* CdSnO2 (space group P4/nmm): PBE computed E_gap 1.1 eV
* rhombohedral HfZr2Nb2N5 (space group R3m, #160): r²SCAN+SOC computed E_gap 0.0 eV
* tetragonal yttrium orthoaluminate (space group I4/mcm, #140): PBE computed E_gap 3.7 eV
* monoclinic BiSb3Se2Te4 (space group Pm, #6): HSE06@PBE computed E_gap 0.4 eV